Calculated properties

Ir3B2 (Fdd2, no. 43), neutral Ir vacancy (V_Ir) (site 1 of 2), 30-atom cell
functional: HSE
density of states within about 0.4 eV of the Fermi level: 0.360 states/eV per atom

ZrNbN2 (P6_3mc, no. 186)
functional: BEEF-vdW
density of states within about 0.4 eV of the Fermi level: 0.389 states/eV per atom

Ni2CuAl (R-3m, no. 166), substitutional Si on the Al site (Si_Al), 25% Si
functional: BEEF-vdW
density of states within about 0.4 eV of the Fermi level: 0.988 states/eV per atom

Pt5CdSi (P4/mmm)
functional: rev-vdW-DF2
density of states within about 0.4 eV of the Fermi level: 0.647 states/eV per atom

Ir7Ga (Fm-3m, no. 225)
functional: M11-L
density of states within about 0.4 eV of the Fermi level: 0.642 states/eV per atom

Ca2CuO3 (Immm, no. 71), substitutional Pt on the Cu site (Pt_Cu), 20% Pt
functional: r²SCAN
remark: doubtful: the average over energy may be far from the value at the Fermi level itself, and can even change the other way
density of states within about 0.4 eV of the Fermi level: 0.105 states/eV per atom

RhPd3 (Pm-3m, no. 221), neutral Pd vacancy (V_Pd), 32-atom cell
functional: r2SCAN+SOC
density of states within about 0.4 eV of the Fermi level: 1.562 states/eV per atom

La2Pd3InSn4 (P-4m2, no. 115)
functional: AM05
density of states within about 0.4 eV of the Fermi level: 0.407 states/eV per atom